Q: What does HSE06 give for InFeGaF6 in C2 (remark: doubtful: the k-points may have missed a band edge, or a crossing of bands)?
A: The calculated energy band gap is 3.74 eV.

Q: What does PET-OMat-S (machine-learned potential) give for Y2Al3BN6 in R3?
A: The average volume per atom is 12.9 Å³/atom.

Q: What does optB86b-vdW give for V3TaMo2C4 in P-3m1 (remark: doubtful: it includes the strain energy of another functional's geometry)?
A: The E_f is -0.28 eV atom⁻¹.

Task: estimate the HSE06 result for Gd2O3 in P6_3/mmc.
Answer: magnetization M 2.80 μ_B/atom

Task: estimate the r2SCAN result for Al4N2AsSb in P3m1 (pressure: 10 GPa).
Answer: electronic density of states near the Fermi level (within about 0.2 eV) 0.243 states/eV per atom

Q: What does r2SCAN give for Co8MoNb2Ta in P3m1?
A: The incompressibility is 213 GPa.

Task: estimate the MACE-MPA-0 (machine-learned potential) result for AuTl5O2Se in P4/mmm.
Answer: average volume per atom 30.2 Å³/atom

Task: estimate the LDA result for Li5PS4Cl2 in Amm2.
Answer: calculated minimum vertical band gap 2.632 eV

Q: What does SevenNet-l3i5 (machine-learned potential) give for TiY3N in Pm-3m?
A: The speed of sound (longitudinal, polycrystalline) is 5.071 km s⁻¹, the speed of sound (shear waves, polycrystal) is 2.539 km s⁻¹ and the Debye temperature ΘD from the average sound velocity is 299.8 K.

Q: What does HSE12s give for CrSrF6 in Fm-3m?
A: The magnetization M is 0.25 μ_B/atom.

Task: estimate the MACE-MPA-0+D3(BJ) (machine-learned potential) result for SiClF3 in Cmc21 (at 3 GPa).
Answer: average volume per atom 15.8 Å³/atom

Q: What does PET-OMat-S (machine-learned potential) give for Nb2Mn3Au in P63/mmc?
A: The VRH shear modulus G is 68.61 GPa, the Hill-averaged Young's modulus is 182.6 GPa, the c11 is 277.1 GPa, the c12 is 148.3 GPa, the c13 is 118.3 GPa and the c33 is 290.3 GPa.

Task: estimate the MACE-MPA-0 (machine-learned potential) result for Ni5CuAl4 in P4/mmm.
Answer: lowest optical-branch frequency at the BZ center (negative for an imaginary mode) 89.31 cm⁻¹

Task: estimate the PET-OMAD-S (machine-learned potential) result for Mo3VB4 in Cmc2_1 (Cmc21-ordered, unlike-pair fraction 50%).
Answer: speed of sound (shear waves, polycrystal) 4.529 km s⁻¹ and Debye temperature ΘD from the average sound velocity 698.0 K

Q: What does PBEsol+SOC give for SnCo2Fe in P4/mmm (biaxial ε∥ = +0.8%, (001) plane)?
A: The electronic density of states near the Fermi level (within about 0.2 eV) is 0.894 states/eV per atom, the largest single-site spin moment (m_max) is 2.804 μ_B and the largest single-atom μ_orb (magnitude) is 0.078 μ_B.

Task: estimate the LDA result for Co2MnTa in P4/mmm (magnetic ordering: 120° spiral).
Answer: average volume per atom 11.5 Å³/atom